wurtzite-structure GaN with 33.3% of its cation sites occupied by Lu, (0001) film, +3% biaxial strain, one Ga32Lu16N48 SQS
functional: DFT-LDA
remark: not checked against measurements
longitudinal wave velocity along the c axis at constant electric displacement: 5.56 km/s

amorphous SiO2 surface bearing 4.1 OH groups per nm², reaction O-H* + Si(nPr)(OMe)3 → O-Si(OMe)3* + C3H8 (first ligand exchange), cell cross-section 1.45 nm² parallel to the surface
functional: rev-vdW-DF2//r²SCAN+rVV10
remark: r2SCAN+rVV10 missed its lab check on barriers; one patch of a glass that a learned potential made
activation barrier from the adsorbed state: 2.16 eV
ΔE‡ measured from the infinitely separated reactants: 0.81 eV
reverse barrier height with respect to the products in their adsorbed state: 3.13 eV
maximum uphill energy along the full pathway through desorption, from any state to any later one: 2.16 eV